DFT results

formula & symmetry & system & method & result \\
\hline
AlB2 & P6/mmm & -4.5% biaxial strain in the (0001) plane, other dimensions held & r2SCAN & density of states within about 0.2 eV of the Fermi level 0.116 states/eV per atom; energy relative to the unstrained cell 79.95 meV/atom; mean in-plane stress, positive in tension -36.84 GPa \\
Fe2SSe & P4mm, No. 99 & - & r2SCAN & density of states within about 0.2 eV of the Fermi level 0.574 states/eV per atom; mean Fermi velocity 2.896 10⁵ m/s \\
CdCu3S3Se & Amm2, No. 38 & - & PBE+D3(BJ) & density of states within about 0.2 eV of the Fermi level 0.800 states/eV per atom \\
LuGe2 & Cmmm & -2% biaxial strain in the (100) plane & r2SCAN & density of states within about 0.2 eV of the Fermi level 0.322 states/eV per atom; energy relative to the unstrained cell 7.891 meV/atom; mean in-plane stress, positive in tension -3.196 GPa \\
ZrNb2N3 & Immm & +2% biaxial strain in the (001) plane & TPSS & density of states within about 0.2 eV of the Fermi level 0.382 states/eV per atom \\
GeZnSSe & P-6m2, No. 187 & - & rev-vdW-DF2 & density of states within about 0.2 eV of the Fermi level 0.276 states/eV per atom \\
NbSnS4 & - & 2D form & r2SCAN & density of states within about 0.2 eV of the Fermi level 0.435 states/eV per atom \\
In2B3N4P & R3m & - & LDA & density of states within about 0.2 eV of the Fermi level 0.196 states/eV per atom \\